Calculated properties

At the scalar-relativistic CCSD(T) level, an isolated neutral Li–I atom pair (lowest electronic state found, relative to the separate atoms) (remark: not checked against measurements) shows an interaction potential at an internuclear distance of 0.1 Å of 10568.1 eV, an interaction potential at an internuclear distance of 0.15 Å of 5347.8 eV, an interaction potential at an internuclear distance of 0.2 Å of 3179.7 eV, an interaction potential at an internuclear distance of 0.25 Å of 2022.6 eV, an interaction potential at an internuclear distance of 0.3 Å of 1342.2 eV and an interaction potential at an internuclear distance of 0.35 Å of 929.9 eV. At the rev-vdW-DF2 level, the reaction Ti(N(CH3)2)2Cl2* + Al* → Ti(N(CH3)2)2Cl* + AlCl* on Al-terminated Al3Ti(110) (remark: a lower path, on which other bonds change too, may exist) shows a Ti-Cl separation at the saddle point for the dissociating bond of 3.17 Å, a d(Cl–Al) at the transition state for the incipient bond of 2.45 Å, an imaginary frequency of the transition state (magnitude, rigid slab) of 125 1/cm, a net Bader charge of the adsorbate at the transition state of -1.60 e and a zero-point energy correction to the forward activation energy of -0.03 eV. At the r2SCAN + T-matrix and Boltzmann transport level, Fe on In's site in zinc-blende InP (F-43m) (charge -1, 4 unpaired electrons, no free-carrier scattering) (remark: this method missed its lab check on dopants that give free carriers; the defect's scattering is probably a little low; leaves out scattering by the defect's spin or reorientation) shows a phonon thermal conductivity at 300 K and a defect density of 1 × 10¹⁷ cm⁻³ of 64.1 W m⁻¹ K⁻¹, a κL at 300 K with 1 × 10¹⁸ defects/cm³ of 63.4 W m⁻¹ K⁻¹, a κ_lat(300 K) at a defect concentration of 1×10¹⁹ cm⁻³ of 57.5 W m⁻¹ K⁻¹, a 300 K lattice thermal conductivity at a defect density of 1E20 cm-3 of 35.6 W m⁻¹ K⁻¹ and a phononic thermal conductivity at 300 K with 1 × 10²¹ defects per cubic centimetre of 14.8 W m⁻¹ K⁻¹. According to DFT-HSE06, the N–N complex (NO–NO) in m-HfO2 (charge -1, spin 1/2, on the O site with 4 Hf at a mean 2.20 Å and the O site with 4 Hf at a mean 2.20 Å, about Ci symmetry, nucleus: N with 4 Hf at 2.11 to 2.25 Å, part of the defect and with the most spin, mean of 2 alike) (remark: this charge is never the stable one) has a ¹⁴N A-tensor eigenvalue of smallest magnitude of -1.45 MHz, a principal component of A(¹⁴N) with the second-largest magnitude of -1.77 MHz, a largest-magnitude principal component of the nitrogen-14 hyperfine interaction of 60.2 MHz and a core-polarization contribution to the ¹⁴N isotropic hyperfine coupling constant of -20.9 MHz. At the DD-r2SCAN level, Hf at the Mg position (HfMg) in MgO (in its lowest form at each charge) (remark: the supercell may bias an open shell's anisotropy; not checked against measurements) shows a minimum dE_f/dε over defect orientations for biaxial tensile strain in the (001) plane, charge state 0 of -167 meV/%, a (dE_f/dε_∥)_max over orientations, (001) biaxial strain, tension positive, q = 0 of -146 meV/%, a rate of change of the formation energy with uniaxial-stress tensile strain along [110], q = 0, lowest value over orientations of -111 meV/% and a dE_f/dε for uniaxial stress ∥ [110] (ε > 0 in tension, q = 0, max. over orientations) of -46 meV/%. According to BEEF-vdW on rev-vdW-DF2 geometries, an ordered monolayer of the thiol C11H22S (R-SH → RS* + H*, R = undec-10-enyl, H* on a surface anion) on (001) face of bare monoclinic WO3 (remark: not checked against measurements; a small difference, which magnifies errors; at one density or more, protons moved, so the layer isn't quite the equation's product) has a reaction energy ΔEr per molecule inserted into the monolayer (from 1.84 to 3.69 molecules/nm², negative if downhill) of -1.2 eV. According to PBE0-D3(BJ)/SMD//B3LYP-D4, the aqueous reaction Si(CH3)(OSiH3)3 + S(O)2(OH)(OOH) → Si(OCH3)(OSiH3)3 + H2SO4 (undissociated molecules at 1 mol/L in pure water, no explicit solvent) (remark: checked against only a few measurements) has a Gibbs free energy change for the reaction at 25 °C of -337.8 kJ mol⁻¹. According to HSE06 + transition-state theory with r2SCAN prefactors, H interstitial defect in a low-density amorphous InGaZnO4 network (5.53 g cm⁻³) (168-atom sample no. 3) (remark: a learned potential made the glass; the activation energy is too high, to judge by measurements; the highest saddle's energy is only estimated) has a base-10 logarithm of the defect diffusivity in cm²/s at 100 °C in the +1 charge state of -19.2, a base-10 logarithm of the defect diffusivity in cm²/s at 200 °C in the +1 charge state of -15.7, a base-10 logarithm of the defect diffusivity in cm²/s at 300 °C in the +1 charge state of -13.5 and a base-10 logarithm of the defect diffusivity in cm²/s at 400 °C in the +1 charge state of -11.9.